First-principles data

a-SiO$_{2}$ with an OH site density of 4.1 sites/nm², reaction [C7H17NO2Si]H* + Hf(NMe2)4 → [C7H17NO2Si]Hf(NMe2)3* + HNMe2 (Hf(NMe2)4 = tetrakis(dimethylamido)hafnium) at a full inhibitor layer of (3-aminopropyl)triethoxysilane (bound by APTES + H* → SiC7H18NO2* + C2H6O; 1.4 per nm²), less one molecule per cell,, slab cell with a surface area of 1.45 nm²
functional: ωB97M-V//r2SCAN+rVV10
remark: not checked against measurements; one patch of a glass that a learned potential made; the slab has a lower form
transition-state level, with the zero of energy at the separated reactants: -0.33 eV